Calculated properties

Task: estimate the r²SCAN result for Ca₆Ni₂Sn (space group Immm).
Answer: volume 28.0 Å³/atom

Q: What does r²SCAN give for Sc₆AsN₂S₃ (space group C2/m)?
A: The bulk elastic modulus is 117 GPa.

Task: estimate the r²SCAN result for Ca₃Cu₅Ga₆ (space group Pmmn).
Answer: ρλ product along the least favorable axis 31.0 ×10⁻¹⁶ Ω m²

Task: estimate the r²SCAN result for Hf₃In₅ (space group Cmmm).
Answer: shear elastic modulus 49.2 GPa, E 126 GPa, Poisson's ratio σ 0.28, density 10.6 g/cm3, hydrostatic bulk modulus 94.8 GPa and universal anisotropy index A^U 0.35

Q: What does r²SCAN give for Pt₂AuB₂ (space group I4/mmm)?
A: The shear elastic modulus is 65.2 GPa, the E is 175 GPa, the Poisson's ratio σ is 0.34, the density is 15.7 g/cm3, the hydrostatic bulk modulus is 188 GPa and the universal anisotropy index A^U is 0.92.

Q: What does r²SCAN give for BaMg₉Zn₂ (space group I4₁/amd)?
A: The color coordinate L* is 90, the a* coordinate in CIELAB color space is 0.00, the b* is -2 and the colour coordinate C* (CIELAB) is 2.

Task: estimate the r²SCAN result for Ni₃RhPt₂ (space group P4/mmm).
Answer: interband contribution to ε2 at 3 eV 13 and interband contribution to ε2 at 5 eV 5.0

Task: estimate the r2SCAN+rVV10 result for CsMnAs (space group P4/nmm).
Answer: electron density-of-states effective mass 0.64 m0, 300 K effective density of conduction-band states NC 1.3e+19 per cm³, energy of the next same-spin conduction band above the lowest conduction band 0.00 eV, hole effective mass 0.90 m0, density of states effective mass of holes 3.5 m0 and effective density of states at the valence band edge at 300 K 1.6e+20 per cm³